| Compound | Symmetry | Case | Functional | Remark | Result |
|---|---|---|---|---|---|
| Pd-Cu-Cd compound PdCu2Cd2 | R-3m | - | r2SCAN meta-GGA | - | formation energy -0.08 eV per atom |
| sodium zinc fluoride Na2ZnF4 | I4/mmm | - | DD-PBE0 | - | calculated minimum direct band gap 10.95 eV |
| Mg-Zr-Ru-Rh compound MgZrRuRh | P-42m | - | AM05 | doubtful: it includes the strain energy of another functional's geometry | formation energy -0.49 eV per atom |
| ScAl4N5 | Immm | -3.6% biaxial strain in the (001) plane | r2SCAN meta-GGA | - | orientationally averaged effective hole mass (harmonic average) 0.562 m_e; median optical excitation energy 9.538 eV; average in-plane normal stress (+ tensile, − compressive) -25.90 GPa |